Within rev-vdW-DF2, the Cl-transfer step from adsorbed Al(CH3)2Cl to the Rh(211) surface, Al(CH3)2Cl* → Al(CH3)2* + Cl* (remark: it probably has a faster way to split) is found to have a r(Al···Cl) of the scissile bond in the transition structure of 2.54 Å, an abs(ν_imag) at the TS, rigid slab of 69 1/cm, a Bader charge on the adsorbate in the transition state (net) of 0.52 e and a change in forward activation energy on including zero-point energy of 0.00 eV.

the gas-phase reaction MoCl5(OH) → MoCl5 + OH was studied in a collision-limit estimate on ωB97M(2)//PBE0-D3(BJ) (remark: not checked against measurements), where its log10 k∞ (s⁻¹), upper bound, 200 °C equals -4.5, its log10 k∞ (s⁻¹), upper bound, 300 °C equals -0.7 and its log10 k∞ (s⁻¹), upper bound, 400 °C equals 2.0.

t-phase Hf0.5Zr0.5O2 (P42/nmc) with 6.25% Lu (cation-site basis) and 1.56% compensating O vacancies (O-site basis) (Hf15Zr15Lu2O63 SQS supercell, one configuration, matched to the polar phase's (001) plane at -2% biaxial strain, own lowest-energy orientation) was studied in r2SCAN+rVV10, where its average dynamical charge of Lu, Born (transverse) equals 3.95 e, its average dynamical charge of Hf, Born (transverse) equals 5.29 e, its average dynamical charge of Zr, Born (transverse) equals 5.41 e and its average dynamical charge of O, Born (transverse) equals -2.67 e.

Within rev-vdW-DF2, MoHCl3 adsorbed on Mo(110) (remark: this method missed its lab check; some starts fell apart, so it may be short-lived) is found to have an E_f [reference phases: Mo(s), HCl(g), H2(g)] of -5.03 eV.

An O atom (bonded to 1 In, 1 Ga and 2 Zn at 1.97 to 2.12 Å) in amorphous 2:1:2 indium-gallium-zinc oxide (melt-quench model no. 4, without defects) was studied in r2SCAN with semicore states (remark: such values missed their lab check; a learned potential made the glass), where its nuclear quadrupole coupling constant C_Q of ¹⁷O equals 2.18 MHz.

Within B3LYP-D4/C-PCM, the intermediate formed during Si–O scission of Si(OSiH3)(OH)2-OSiH3 (SiO2 model cluster) by H2F3⁻ in water (3 further explicit waters, etchant at 1 mol/L, associative path; at this point: adduct) is found to have an internuclear distance of the scissile Si–O bond to the leaving group of 1.752 Å, an internuclear separation R(Si–F) of the new bond of 1.759 Å and an entering group–reaction centre–leaving group bond angle of 179 °.

Within HSE06-D3(BJ)//r2SCAN+rVV10, the reaction Al* + SiCl4(g) → [1 Si in Al's place, with 1 Cl adsorbed]* + AlCl3(g) at a top Al atom (originally bonded to 3 O) on a-Al2O3 surface, no adsorbates (1.11 nm² supercell) (remark: not checked against measurements; one patch of a glass that a learned potential made) is found to have a calculated reaction energy of the conversion reaction of -1.40 eV.

the gas-phase dissociative ionization e⁻ + AsH2(NHMe) → AsH(NHMe)⁺ + H + 2 e⁻ was studied in r2SCAN-D4//ωB97X-D3(BJ) (remark: not checked against measurements), where its thermodynamic threshold energy at 0 K equals 9.88 eV.

cubic SiC (3C, F-43m) with 6.25% of the carbon atoms replaced by nitrogen (3.0×10²¹ cm⁻³) (neutral dopants on a regular lattice, r2SCAN cell of the dopant-free crystal, SOC off) was studied in HSE06 on r2SCAN geometries (remark: not checked against measurements), where its εF − εc for the undoped host with a jellium background at matched electron concentration equals 1.017 eV.

an isolated pair of neutral Cd and Ir atoms (lowest electronic state found, head-on collision, by centre-of-mass energy) was studied in scalar-relativistic CCSD(T) (remark: not checked against measurements; lacks spin-orbit coupling, which matters here), where its r_min at 1 eV equals 2.143 Å, its r_min at 3 eV equals 1.984 Å, its r_min at 10 eV equals 1.768 Å, its r_min at 30 eV equals 1.523 Å and its r_min at 100 eV equals 1.241 Å.

An In atom (neighbours O at 2.07, 2.08, 2.16, 2.41 and 2.61 Å; H at 1.92 Å; nearest metal Zn at 3.24 Å; 1.92 Å from the defect) at an O vacancy holding one H (charge +1; as H on metal; the missing O was bonded to 3 In; nearest metals In at 2.0 Å, In at 2.0 Å, In at 2.2 Å, Ga at 3.5 Å and Zn at 3.7 Å) in amorphous In-Ga-Zn oxide (In:Ga:Zn = 3:1:2) was studied in r2SCAN ΔSCF (remark: not checked against measurements; a learned potential made the glass; without the cell's charged background, about 0.2 eV higher per unit of positive charge), where its In 3d XPS binding energy shift vs. the mean over In atoms in the defect-free film equals 0.31 eV.

Within scalar-relativistic r2SCAN, an isolated neutral Pd–Tl atom pair (lowest state found, head-on (180° c.m. scattering), c.m. energies) (remark: not checked against measurements; lacks spin-orbit coupling, which matters here) is found to have a r_min at 1 eV of 1.993 Å, a r_min at 3 eV of 1.908 Å, a r_min at 10 eV of 1.741 Å, a r_min at 30 eV of 1.532 Å, a r_min at 100 eV of 1.262 Å and a r_min at 300 eV of 1.006 Å.

the aqueous cleavage of the Ge-Ge bond of Ge(GeH3)2F-GeH3 (a cluster model of germanium) by water (3 further explicit waters, in pure water, direct path with no adduct) was studied in ωB97M-V/SMD//B3LYP-D4 (remark: this method missed its lab check; a lower path may exist; ωB97M-V's barriers for Ge and SiGe are far above those from measured etch rates), where its gas-phase electronic term ΔE‡_gas of the Gibbs energy of activation at 25 °C equals 137.4 kJ mol⁻¹, its implicit solvation contribution to the free energy barrier at 25 °C equals -24.5 kJ mol⁻¹, its zero-point vibrational energy (ZPVE) contribution to the Gibbs energy of activation at 25 °C equals -5.0 kJ mol⁻¹, its thermal enthalpy term in the activation free energy at 25 °C equals 0.7 kJ mol⁻¹ and its contribution of the entropy of activation to ΔG‡ at 25 °C (−TΔS‡) equals 42.8 kJ mol⁻¹.

Within transition-state theory on r2SCAN-D4//PBE0-D3(BJ), the gas-phase reaction TaF4(NHMe) → TaHF4 + HN=CH2 (remark: not checked against measurements; the saddle lies below the separated products) is found to have a log10 of the high-pressure-limit unimolecular rate constant k∞ in s⁻¹ at 200 °C of -9.2, a log10 of the high-pressure-limit unimolecular rate constant k∞ in s⁻¹ at 300 °C of -5.3 and a log10 of the high-pressure-limit unimolecular rate constant k∞ in s⁻¹ at 400 °C of -2.6.

A chromium dopant on a magnesium site (CrMg) in rock-salt magnesia (defect charge +1, spin moment 3 μB, concentration 1·10²⁰ cm⁻³, neglecting scattering by free electrons and holes) was studied in HSE06 (partly with r2SCAN force constants) + T-matrix and Boltzmann transport (remark: the same calculation in r2SCAN missed its lab check on dopants that give free carriers; the defect's scattering is probably a little low; leaves out scattering by the defect's spin or reorientation), where its average defect scattering rate of 2 THz phonons from the force-constant difference alone equals 0.013 ns⁻¹, its average defect scattering rate of 3 THz phonons from the force-constant difference alone equals 0.068 ns⁻¹, its average defect scattering rate of 4 THz phonons from the force-constant difference alone equals 0.25 ns⁻¹, its average defect scattering rate of 6 THz phonons from the force-constant difference alone equals 3.4 ns⁻¹, its average defect scattering rate of 8 THz phonons from the force-constant difference alone equals 28 ns⁻¹ and its average defect scattering rate of 12 THz phonons from the force-constant difference alone equals 78 ns⁻¹.

Within DFT-r2SCAN, Mo segregated at the Σ5 (210)[001] symmetric tilt grain boundary in bcc W (solute swapped for a W atom 1.5 Å from the plane of the boundary, one per 0.90 nm² of boundary area) (remark: this method missed its lab check) is found to have a segregation energy from substitutional solution in bulk tungsten (negative when the solute is bound) of -0.13 eV.